Formula	System	Theory	Remark	¹⁷O quadrupole coupling constant (C_Q) [MHz]
InGaZnO4 (amorphous, low density, 4.75 g/cm³)	O atom (bonded to 2 In and 1 Ga; 2.74 Å from the defect) at an O vacancy holding one H (charge +1; as H on metal; the missing O was bonded to 2 In and 1 Ga; nearest metals Ga at 1.7 Å, In at 2.0 Å, In at 2.4 Å, Ga at 3.3 Å and Zn at 3.8 Å)	HSE06 on r²SCAN geometries	such values missed their lab check; a learned potential made the glass	5.84